Crystal; Symmetry; Method; E_form [eV per atom]
TaMo2N; C2/m; RPA@r2SCAN; -0.37